Computed values

baddeleyite (ZrO2), yttrium-carbon pair (Y_Zr–C_O), charge +2, spin 1/2, on the O site with 3 Zr at a mean 2.09 Å, about C1 symmetry, nucleus: Zr with 6 O at 2.04 to 2.32 Å and 1 C at 2.54 Å, 2.54 Å from the atom with the most spin by hybrid DFT (HSE06) (remark: the isotropic part lacks core polarization) → b(⁹¹Zr) (axial hf coupling, A∥ = a + 2b) -7.29 MHz